| Formula | Symmetry | Method | DOS within ~0.2 eV of EF [states/eV per atom] | Fermi velocity averaged over the Fermi surface [10⁵ m/s] | Orientationally averaged unscreened plasma frequency [eV] | Drude ħω_p (ab-plane component) [eV] | ωp ∥ c [eV] | Direction-averaged ρλ [10⁻¹⁶ Ω m²] |
|---|---|---|---|---|---|---|---|---|
| hexagonal PtPd | P-6m2, #187 | LDA | 2.002 | 2.901 | 6.579 | 7.236 | 5.015 | 4.643 |